Simulation summary

| Compound | Space group | Case | Theory | Density of electronic states g(E) within roughly 0.2 eV on either side of the Fermi level [states/eV per atom] |
|---|---|---|---|---|
| tetragonal MoSi2C3 | I-4m2, tetragonal | - | DFT (LDA) | 0.492 |
| tetragonal FeLa3Ge | P4mm, tetragonal | in the unit cell of La3FeSn | N12 | 0.558 |